First-principles data

When the reaction CH3CH2OH* + F* → CH3CH2O* + HF* on Rh(111) is calculated with rev-vdW-DF2 (remark: not checked against measurements), the reaction energy (each species adsorbed separately) is -0.03 eV. We ran scalar-relativistic PBE0 on an isolated neutral H–Cs atom pair (lowest electronic state found, relative to the separate atoms) (remark: not checked against measurements) and found that its interaction energy (0.25 Å apart) is 735.9 eV, its interaction energy (0.3 Å apart) is 497.0 eV, its interaction energy (0.35 Å apart) is 348.4 eV, its interaction energy (0.4 Å apart) is 253.6 eV, its interaction energy (0.45 Å apart) is 190.8 eV and its interaction energy (0.5 Å apart) is 147.0 eV. We ran GGA-PBEsol on a single bismuth adatom on the silicon (100)-(2×1) surface with one hydrogen atom bonded to every dimer atom (unreacted with the surface) (remark: the same calculation in r2SCAN+rVV10 missed its lab check; rests on an intact structure that is metastable against reacting with the surface) and found that its binding energy against the free atom (positive if bound) is 0.43 eV. When an ordered monolayer of the carboxylic acid C12H24O3 (R-COOH → RCOO* + ½ H2, R = 11-hydroxyundecyl) on Ru(0001) (clean surface) (3.97 molecules per nm², 1 per cell) is calculated with rev-vdW-DF2 (remark: this kind of calculation missed its lab check; such tilts were far too large), the tilt of the tails from the surface normal is 48 degrees. When w-AlN:La with La at 16.7% of cation sites, located in every other (0001) cation plane (stress-free, Al40La8N48 cell, uniform polarization reversal through the layered hexagonal structure) is calculated with HSE06 on r2SCAN+rVV10 geometries, the theoretical band gap (at the transition state) is 2.18 eV. When C₂H₆(ads) → 2 CH₃(ads) on Al₃Sc(111) with Al/Sc termination is calculated with rev-vdW-DF2 (remark: this method missed its lab check), the activation barrier from the adsorbed reactant is 2.62 eV and the energy of the transition state relative to the gas-phase reactant is 2.32 eV. When antipolar Pbca-ZrO₂ with 3.12% of the host cations replaced by scandium and 3.12% by tantalum (stress-free, one quasi-random Zr30ScTaO64 cell) is calculated with HSE06 on r2SCAN+rVV10 geometries (remark: not checked against measurements), the theoretical band gap (counting any defect levels) is 5.24 eV. We ran rev-vdW-DF2 on r2SCAN+rVV10 geometries on one CO2 molecule in non-crystalline SiCN hydrogenated to 21 at.% H (cell formula Si₄₆N₃₂C₂₆H₂₈) (at one cell's lowest site, centred 2.15 Å from the nearest atom of the undisturbed glass, closest contact O to H 2.18 Å) (remark: not checked against measurements; the glass is a bond-switching model; for the intact gas, which may also react with the glass) and found that its solution energy (from the free gas, negative if bound) is -0.21 eV. When CCHCHC on Al-terminated γ-TiAl(110) is calculated with rev-vdW-DF2 (remark: this method missed its lab check), the formation energy (against CH4(g) and H2(g)) is 3.98 eV. When an O atom (bonded to 2 Ga and 1 Zn; 2.51 Å from the defect) at interstitial H (charge -1; as a hydroxyl; nearest metals Ga at 2.5 Å, Ga at 2.7 Å, In at 2.7 Å, Ga at 3.3 Å and Zn at 3.3 Å) in low-density a-InGaZnO₄ model with ρ = 5.24 g·cm⁻³ is calculated with LAK on r2SCAN geometries (remark: such values missed their lab check; a learned potential made the glass; metals trap two of the electrons, and in HSE06 such forms are almost never as stable as charge +1; includes a lasting rearrangement of the glass), the quadrupole coupling C_Q of ¹⁷O is 5.99 MHz. We ran rev-vdW-DF2 with HSE06 band edges on an Al interstitial in monoclinic hafnium(IV) oxide in P2₁/c (with the pure elements as reservoirs) (remark: a lower state may be missing; an unsure finite-size correction; not checked against measurements) and found that its formation energy with Fermi level in mid gap is -0.15 eV and its most stable charge with Fermi level in mid gap is 3 e. We ran r2SCAN+rVV10//rev-vdW-DF2 on the reaction Mo(CO)2* → Mo(CO)* + CO* on Mo(321) precovered with 10.8 N per nm² (1.11 nm² cell) (remark: the same calculation in rev-vdW-DF2 missed its lab check on clean surfaces' barriers; the surface itself rearranges; the layer rearranges into a higher form than its reference, and a lower one may exist; the layer has a lower arrangement that the search missed; the search may have missed a lower arrangement of the layer; only an estimate, as no saddle converged) and found that its activation barrier from the adsorbed reactant is 0.80 eV. We ran r2SCAN molecular dynamics on the recoil ejection of CH3 from the surface of α-cristobalite SiO2(101) with 4.9 Si-CH3 per nm² (kick along the outward normal to the group CH3 as a whole, which has 1 C-Si bond to the surface and whose C lies 0.70 Å below the highest atom, 1.63 nm² cell at 0 K, one trajectory after a recoil of 4.817 eV) and found that its kinetic energy of the CH3 along the normal (at 6.97 fs) is 3.54 eV, its kinetic energy of the CH3 along the normal (at 16.66 fs) is 1.73 eV, its kinetic energy of the CH3 along the normal (at 28.66 fs) is 0.75 eV and its kinetic energy of the CH3 along the normal (at 48.16 fs) is 0.33 eV. We ran RPBE//rev-vdW-DF2 on the (0001) dipalladium silicide surface in P-62m (outer planes as cut: Pd3Si/Pd3Si2/Pd3Si/Pd3Si2 at depths of 0.0/1.7/3.5/5.2 Å) (remark: not checked against measurements) and found that its surface energy (at mid-range chemical potentials) is 1.29 J/m2. We ran PBEsol on r2SCAN geometries on Co diffusion by exchange with a vacancy in columbium carbide in Fm-3m (on C's site, paired with a vacancy of C) (remark: the same calculation in r2SCAN missed its lab check; the ideal crystal is unstable in this method) and found that its activation energy of diffusion at a fixed vacancy concentration is 2.36 eV. When the gas-phase dissociation ZrCpCl2 → ZrCl2 + Cp is calculated with CCSD(T)//ωB97X-D3(BJ) (remark: not checked against measurements), the bond dissociation energy at 0 K is 4.91 eV. When the transition structure for formation of IrClF₅ and SiCl₃F via gas-phase ligand exchange of IrF₆ with SiCl₄ (quartet path, step 1 of 2) is calculated with ωB97X-D3(BJ), the Ir-F distance (bond that the reaction breaks) is 1.95 Å, the Ir-F Mayer bond order (bond that the reaction breaks) is 0.54, the Si-Cl distance (bond that the reaction breaks) is 2.12 Å, the Si-Cl Mayer bond order (bond that the reaction breaks) is 0.92, the Ir-Cl distance (bond that the reaction forms) is 3.50 Å and the Ir-Cl Mayer bond order (bond that the reaction forms) is 0.11. When S at the asymmetric 31° grain boundary (-5 -3 4)/(-3 2 1) in θ-CuAl2 (lowest arrangement found, 3.63 solute atoms per nm²) is calculated with r²SCAN (remark: not checked against measurements; the solute changed the boundary's structure; a lower structure may exist), the segregation energy from its most stable site in bulk CuAl2 (negative if bound) (mean per solute atom) is -1.27 eV. We ran RPBE on rescaled PBEsol geometries on the [1-12] step on the (110) surface of copper in Fm-3m (unreconstructed, one layer high) (remark: the same calculation in r2SCAN+rVV10 missed its lab check) and found that its step formation energy per length (extrapolated to an isolated step from terraces 4.1 to 12.4 Å wide) is 27.4 meV/Å. When the dissociation of protonated C₃H₃NS in water (C₃H₄NS⁺ ⇌ C₃H₃NS + H⁺) (ligand, in any protonation state: thiazole) is calculated with PBE0-D3(BJ)/SMD//B3LYP-D4 with 12 explicit outer waters (remark: the method's mean absolute error on like measurements is 1.6 log units), the pKa at 25 °C is 1.0. We ran RPBE on the Σ53 (720)[001] symmetric tilt grain boundary in fcc Ir (remark: not checked against measurements) and found that its work of separation is 3.74 J/m². We ran PBEsol with a finer k-mesh on r2SCAN+rVV10 geometries on the short-circuited ZrB₂/wz-Al₀.₆₇Sc₀.₃₃N/ZrB₂ heterostructure (B-terminated electrodes, all layers (0001)-oriented) (8 cation planes thick, ordered alloy with zigzag chains of the rarer cation, AlB2-type ZrB2 strained to fit the film, abrupt single-domain model) (remark: the same calculation in r2SCAN+rVV10 missed its lab check; includes any change in the interface's bonding) and found that its change in the electron barrier on polarization switching (pointing away from the electrode minus toward it) is -0.94 eV. When the reaction MoOCl4 → MoOCl3* + Cl* at a full inhibitor layer of acetic acid (bound by AcOH → C2H3O2* + ½ H2; 7.4 per nm²), less one molecule per cell, on bare (110) face of tungsten (1.48 nm² cell) is calculated with r2SCAN+rVV10 (remark: not checked against measurements; the adsorbed precursor is ionized, so this holds only at about one per cell; the inhibitors move aside, over an unknown barrier; the top may be a constrained point on the way into the layer), the activation barrier (from the adsorbed state) is 1.44 eV. When an O vacancy near the interface of amorphous HfO2 on amorphous In2O3 (0.5 Å into the amorphous In2O3 from interface 2, total charge 0, reaction: the O vacancy + H2 → 2 H on its cations) is calculated with RPBE (remark: one path at one site in one model; not checked against measurements), the reverse barrier is 0.25 eV. When the homogeneous gas-phase protolytic reaction between RuOF₄ and N₂H₄ producing RuO(NH₂NH)F₃ and HF is calculated with transition-state theory with Eckart tunneling on PW6B95-D3(BJ)//ωB97X-D3(BJ) (remark: the same calculation in ωB97M-V missed its lab check on rates; in ωB97M-V at 300 °C it's limited by collisions, so only an upper bound; overstated, as the saddle lies below the reactants), the log10 of the rate constant in cm³ molecule⁻¹ s⁻¹ (100 °C, high-pressure limit) is -9.4, the log10 of the rate constant in cm³ molecule⁻¹ s⁻¹ (200 °C, high-pressure limit) is -9.3, the log10 of the rate constant in cm³ molecule⁻¹ s⁻¹ (300 °C, high-pressure limit) is -9.3 and the log10 of the rate constant in cm³ molecule⁻¹ s⁻¹ (400 °C, high-pressure limit) is -9.4. When the gas-phase dissociation AlMe3(C2H4) → AlMe3 + C2H4 is calculated with PBE0-D3(BJ)//ωB97X-D3(BJ) (remark: not checked against measurements), the bond dissociation energy at 0 K is 0.33 eV. When ReZrSi in P-62m (r2SCAN structure) is calculated with LAK, the ballistic conductance per area (across the (0001) plane) is 0.279 ×10¹⁵ S/m², the ballistic conductance per area (across the (10-10) plane) is 0.133 ×10¹⁵ S/m², the ballistic conductance per area (across the (11-20) plane) is 0.139 ×10¹⁵ S/m² and the ballistic conductance per area (across the (10-11) plane) is 0.262 ×10¹⁵ S/m². When Co on N's site in Ta4N5 in I4/m (the lowest of the inequivalent sites, rich limits set by the pure elements or spontaneous vacancies, ignoring other compounds) is calculated with PBEsol on r2SCAN geometries (remark: not checked against measurements), the solution energy (Ta-rich, Co from bulk Co) is 1.05 eV and the solution energy (N-rich, Co from bulk Co) is 3.32 eV. When a Ga atom (bonded to 5 O; 3.93 Å from the defect) at interstitial H (charge +1; as a hydroxyl; nearest metals Ga at 2.4 Å, In at 2.6 Å, Ga at 2.9 Å, In at 3.0 Å and In at 3.2 Å) in amorphous In-Ga-O with In:Ga = 1:1 is calculated with HSE06 on r2SCAN geometries (remark: such values missed their lab check; a learned potential made the glass), the quadrupole coupling C_Q of ⁷¹Ga is -14.4 MHz. We ran TASK on r2SCAN geometries on Si3Ge (P-4m2) with Ga on 2.08% of the Ge sites (2.5×10²⁰ cm⁻³) (ordered alloy, periodic array of neutral dopants, at the undoped r2SCAN lattice, no spin-orbit coupling) (remark: the same calculation in HSE06 missed its lab check) and found that its optical effective mass (undoped host with as many holes in rigid bands) is 0.286 m_e and its unscreened plasma energy (undoped host with as many holes in rigid bands) is 1.10 eV. When the gas-phase reaction WCl4(NMe2)2 → WCl3(NMe2)2 + Cl is calculated with ωB97M-V//PBE0-D3(BJ) (remark: unsure, as CCSD(T) disagrees), the bond dissociation enthalpy at 298 K is 225.8 kJ/mol, the Gibbs energy of reaction at 298 K and 1 bar is 185 kJ/mol, the Gibbs energy of reaction at 500 K and 1 bar is 156 kJ/mol and the Gibbs energy of reaction at 700 K and 1 bar is 127 kJ/mol. When tetrakis(dimethylamido)hafnium adsorbed on a full inhibitor layer of (dimethylamino)trimethylsilane (bound by SiMe3(NMe2) + H* → SiC3H9* + C2H7N; 3.9 per nm²) on amorphous Ta2O5 with 4.7 OH per nm² (1.27 nm² cell, gas at 10 Pa) is calculated with transition-state theory on optB88-vdW//r2SCAN+rVV10 (remark: not checked against measurements; one patch of a glass that a learned potential made; the slab has a lower form; with estimated vibrations), the log10 of the equilibrium fractional coverage by the intact molecule, ignoring reactions (250 °C) is -6.9.